{"formula": "indium phosphide", "case": "substitutional Li impurity at the In site, net spin moment: 1 μB for charge -1, 0 μB for charge -2", "xc": "HISS", "remark": "this method missed its lab check", "(-/2-) defect level above the top of the valence band [eV]": 0.53, "(-/2-) defect level below the bottom of the conduction band [eV]": 1.20}
{"formula": "rutile titanium dioxide", "sg": "P4_2/mnm, No. 136", "case": "Co interstitial", "xc": "HSE06", "remark": "a lower state may be missing; less sure for a partly filled d or f shell; the host's gap is unsure; this method missed its lab check", "(4+/3+) defect level above the top of the valence band [eV]": 0.68, "(4+/3+) defect level below the bottom of the conduction band [eV]": 2.73, "(3+/2+) defect level above the top of the valence band [eV]": 2.10, "(3+/2+) defect level below the bottom of the conduction band [eV]": 1.31, "(2+/+) defect level above the top of the valence band [eV]": 3.10, "(2+/+) defect level below the bottom of the conduction band [eV]": 0.31}
{"formula": "vacancy of Se beside a vacancy of Se in free-standing monolayer PdSe2 (pentagonal)", "xc": "HSE06", "remark": "such values missed their lab check", "(-/2-) defect level above the top of the valence band [eV]": 2.56, "(-/2-) defect level below the bottom of the conduction band [eV]": -0.35, "absolute (-1/-2) transition level (vacuum level = 0) [eV]": -3.42}
{"formula": "N_O in amorphous In-Ga-Zn-O (In:Ga:Zn = 2:3:1)", "case": "O site, first shell in the undefected cell: 2 Ga at 1.87, 2.04 Å + 2 In at 2.26, 2.41 Å", "xc": "r2SCAN", "remark": "a learned potential made the glass; not checked against measurements, and a related check on crystals missed; one site in one model; may include the glass's own relaxation", "(+/-) defect level above the top of the valence band [eV]": 0.50}
{"formula": "Nb on Mo's site in free-standing monolayer MoS2 (2H) under 2% biaxial tension", "xc": "r2SCAN+rVV10", "remark": "such values missed their lab check", "(+/0) defect level above the top of the valence band [eV]": -0.28, "(+/0) defect level below the bottom of the conduction band [eV]": 1.57, "absolute (+1/0) transition level (vacuum level = 0) [eV]": -6.29, "(0/-) defect level above the top of the valence band [eV]": 0.48, "(0/-) defect level below the bottom of the conduction band [eV]": 0.81, "absolute (0/-1) transition level (vacuum level = 0) [eV]": -5.53}
{"formula": "silicon carbodiimide nitride", "sg": "Aea2, No. 41", "case": "substitutional P impurity at the Si site", "xc": "r2SCAN with HSE06 band edges", "remark": "the host's gap may be too narrow; this method missed its lab check", "(+/-) defect level above the top of the valence band [eV]": 3.75, "(+/-) defect level below the bottom of the conduction band [eV]": 2.02}
{"formula": "Mo-substitutional Au in freestanding ML 2H-MoSe2", "xc": "r2SCAN+rVV10 with spin–orbit coupling", "remark": "such values missed their lab check", "(0/-) defect level above the top of the valence band [eV]": 1.03, "(0/-) defect level below the bottom of the conduction band [eV]": 0.43, "absolute (0/-1) transition level (vacuum level = 0) [eV]": -4.45, "(-/2-) defect level above the top of the valence band [eV]": 1.87, "(-/2-) defect level below the bottom of the conduction band [eV]": -0.41, "absolute (-1/-2) transition level (vacuum level = 0) [eV]": -3.61}
{"formula": "diamond cubic Si", "sg": "Fd-3m", "case": "Pt on Si's site next to Zn on Si's site, net spin 0 μB at charge 0 and 1 μB at charge -1", "xc": "r2SCAN", "remark": "this method missed its lab check", "(0/-) defect level above the top of the valence band [eV]": 0.74, "(0/-) defect level below the bottom of the conduction band [eV]": 0.04}